{"compound": "Ge2SiO6", "space_group": "C2", "method": "r²SCANh", "computed band-gap energy [eV]": 5.88}